Calculated properties

According to harmonic transition-state theory on RPBE//rev-vdW-DF2, the reaction Ir(hfac)(CO)2* → Ir(CO)2* + hfac* on Ir(211) precovered with 7.7 CO per nm² (1.82 nm² cell, hfac: hexafluoroacetylacetonate) (remark: it may split as it lands; only an estimate, as no saddle converged; may be too fast, as any rise to the separated fragments isn't counted; the reactant is unbound in this method, so this means little) has a log10 of the forward rate coefficient in s⁻¹ at 200 °C of 7.4, a log10 of the forward rate coefficient in s⁻¹ at 300 °C of 8.5 and a log10 of the forward rate coefficient in s⁻¹ at 400 °C of 9.2. According to harmonic transition-state theory on r²SCAN+rVV10//rev-vdW-DF2, the reaction RuCp2* → Ru(Cp)* + (Cp)* on Ru(10-15) precovered with 8.9 O per nm² (surface cell area 1.69 nm²) (remark: the same calculation in rev-vdW-DF2 missed its lab check on clean surfaces' barriers; the layer rearranges into a higher form than its reference, and a lower one may exist; an adsorbate's ring lies on the surface, and has nearly left its metal; the layer has a lower arrangement that the search missed; the search may have missed a lower arrangement of the layer; may be too fast, as any rise to the separated fragments isn't counted) has a log10 of the forward rate coefficient in s⁻¹ at 200 °C of 8.3, a log10 of the forward rate coefficient in s⁻¹ at 300 °C of 9.2 and a log10 of the forward rate coefficient in s⁻¹ at 400 °C of 9.9. At the harmonic transition-state theory on r²SCAN+rVV10//rev-vdW-DF2 level, HCHO(a) → HCO(a) + H(a) on the Mo(110) surface with a preadsorbed bromine density of 6.2 atoms/nm² (surface cell area 1.12 nm²) (remark: the same calculation in rev-vdW-DF2 missed its lab check on clean surfaces' barriers) shows a log10 of the forward rate coefficient in s⁻¹ at 200 °C of 10.9, a log10 of the forward rate coefficient in s⁻¹ at 300 °C of 11.3, a log10 of the forward rate coefficient in s⁻¹ at 400 °C of 11.6 and a log10 of the reverse reaction rate per site in s⁻¹ at unit coverages and 300 °C of 2.9. At the harmonic transition-state theory on RPBE//rev-vdW-DF2 level, Rh(acac)(CO)2_ad → Rh(CH3C(O)CHC(CH2)O)(CO)2_ad + H_ad on rhodium (211) bearing 11.2 preadsorbed B per nm² (1.78 nm² cell, acac: acetylacetonate) (remark: the surface itself rearranges; may be too fast, as any rise to the separated fragments isn't counted) shows a log10 of the forward rate coefficient in s⁻¹ at 200 °C of 4.2, a log10 of the forward rate coefficient in s⁻¹ at 300 °C of 5.6 and a log10 of the forward rate coefficient in s⁻¹ at 400 °C of 6.6. At the harmonic transition-state theory on optB88-vdW//rev-vdW-DF2 level, CH3CH2CCHCHCHCH(a) → CH3CH2CCHCCHCH(a) + H(a) on CoSi2(110)-Co/Si (remark: the same calculation in rev-vdW-DF2 missed its lab check on barriers) shows a log10 of the forward rate coefficient in s⁻¹ at 200 °C of 10.6, a log10 of the forward rate coefficient in s⁻¹ at 300 °C of 11.2, a log10 of the forward rate coefficient in s⁻¹ at 400 °C of 11.6 and a log10 of the reverse reaction rate per site in s⁻¹ at unit coverages and 300 °C of 2.7. At the harmonic transition-state theory on r²SCAN+rVV10//rev-vdW-DF2 level, Al(CH3CH(CH2)CH3)(EtCp)(ads) → Al(EtCp)(ads) + CH3CH(CH2)CH3(ads) on RuAl(110) (mixed Al/Ru termination) (remark: the same calculation in rev-vdW-DF2 missed its lab check on barriers; an adsorbate's ring lies on the surface, and has nearly left its metal; the slab's lower magnetic state isn't used) shows a log10 of the forward rate coefficient in s⁻¹ at 200 °C of 5.8, a log10 of the forward rate coefficient in s⁻¹ at 300 °C of 6.9 and a log10 of the forward rate coefficient in s⁻¹ at 400 °C of 7.7. According to harmonic transition-state theory on RPBE//rev-vdW-DF2, the reaction Cu(hfac)(cod)* → Cu(CF3C(O)CC(CF3)O)(cod)* + H* on Al-terminated θ-CuAl2(001) precovered with 1.6 hfac per nm² (1.83 nm² cell, cod: 1,5-cyclooctadiene, hfac: hexafluoroacetylacetonate) (remark: the surface itself rearranges; the layer rearranges into a higher form than its reference, and a lower one may exist; an adsorbed state may be short-lived; it may split as it lands; may be too fast, as any rise to the separated fragments isn't counted; the reactant is unbound in this method, so this means little) has a log10 of the forward rate coefficient in s⁻¹ at 200 °C of -9.9, a log10 of the forward rate coefficient in s⁻¹ at 300 °C of -5.8 and a log10 of the forward rate coefficient in s⁻¹ at 400 °C of -2.9.